DFT results

formula  space group  system  theory  remark  result
Mg5Rh6Bi  C2/m  neutral Mg vacancy (site 1 of 3), 36-atom cell  PBEsol  -  electronic density of states near the Fermi level (within about 0.4 eV) 0.501 states/eV per atom
In$_{4}$GaTe$_{3}$Se$_{2}$  C2/m  neutral Ga on the In site (site 1 of 2), 30-atom cell  HSE06  -  electronic density of states near the Fermi level (within about 0.4 eV) 0.384 states/eV per atom
OsOCl$_{2}$  Immm  -  TM  doubtful  electronic density of states near the Fermi level (within about 0.4 eV) 0.256 states/eV per atom
V$_{12}$Al$_{3}$Ge  Pmmm  neutral vanadium-site vacancy (site 3 of 5), 32-atom cell  rMS-RPBEl  -  electronic density of states near the Fermi level (within about 0.4 eV) 1.255 states/eV per atom
6H-BaRuO$_{3}$  P6$_{3}$/mmc  Ru-site Cu (site 2 of 2), 1 in 6  PBEsol  -  electronic density of states near the Fermi level (within about 0.4 eV) 0.552 states/eV per atom; spin polarization near E$_{F}$ 6.09 %; total magnetic moment per cell 1.289 Bohr magnetons; largest atomic spin magnetic moment 1.119 Bohr magnetons
MoVS$_{3}$Te  P$\bar{6}$m2  Mo-site W (next to 6 S), 1 in 6  HSE06+D3(BJ)  -  electronic density of states near the Fermi level (within about 0.4 eV) 0.141 states/eV per atom; spin polarization near E$_{F}$ 31.52 %; total magnetic moment per cell 6.548 Bohr magnetons; largest atomic spin magnetic moment 1.206 Bohr magnetons
Ba2Pd4ZnIn3  C222  neutral Pd-on-In antisite (4-fold site), 30-atom cell  HSE06  -  electronic density of states near the Fermi level (within about 0.4 eV) 0.386 states/eV per atom
HfZrMoRh  P4mm  -  r2SCAN+SOC  -  electronic density of states near the Fermi level (within about 0.4 eV) 0.755 states/eV per atom
AuCu$_{2}$NiSn$_{2}$  C2/m  -  WC  -  electronic density of states near the Fermi level (within about 0.4 eV) 0.362 states/eV per atom
D019 MoCo$_{3}$  P6$_{3}$/mmc  Mo-site W, 1 in 6  PBEsol  -  electronic density of states near the Fermi level (within about 0.4 eV) 0.894 states/eV per atom; spin polarization near E$_{F}$ -1.78 %; total magnetic moment per cell 4.661 Bohr magnetons; largest atomic spin magnetic moment 0.325 Bohr magnetons
Ti6PdIn  Pm-3  Au substituting for Pd, 1 in 4  rVV10  -  electronic density of states near the Fermi level (within about 0.4 eV) 1.334 states/eV per atom
Ta$_{3}$TiV$_{2}$C$_{6}$  P3m1  neutral Ti on the Ta site (site 1 of 3), 48-atom cell  HSE06  -  electronic density of states near the Fermi level (within about 0.4 eV) 0.302 states/eV per atom